DFT results

LAK on r2SCAN geometries gives an H atom (neighbours In at 1.85 Å (which has 4 O), In at 1.97 Å (4 O); nearest O at 2.65 and 2.74 Å) at an O vacancy holding two H (charge +2; as one H on metal and a hydroxyl; the missing O was bonded to 2 In and 1 Zn; nearest metals In at 2.0 Å, In at 2.3 Å, Zn at 2.7 Å, Ga at 3.4 Å and Ga at 3.6 Å) in non-crystalline InGaZnO4 (remark: such values missed their lab check, which had only other elements; a learned potential made the glass; the structure isn't a minimum in HSE06) a ²H NMR quadrupolar coupling parameter C_Q of 0.048 MHz and an asymmetry ηQ of the quadrupole coupling tensor of 0.61.